Simulation summary

When Ba3WO5Br2 (#63) is calculated with r2SCAN, the volume is 22.1 Å³ per atom.

When gold americium bromide (AuAmBr6) (#12) is calculated with r²SCAN+rVV10, the mean Bader basin volume (Au) is 20.6 Å³, the mean Bader basin volume (Am) is 21.2 Å³ and the mean Bader basin volume (Br) is 35.6 Å³.

We ran r2SCAN on intermetallic CoGa4 (#166) and found that its colour CIELAB (L*) is 84, its colour CIELAB (a*) is -1, its colour CIELAB (b*) is -2 and its colour CIELAB (C*) is 2.

We ran r2SCAN on lead mercury neptunium oxide (Pb2HgNpO8) (#65) and found that its electron mass (along c) is 0.72 m_e, its electron mass (along b) is 2.5 m_e and its electron mass (along a) is 4.3 m_e.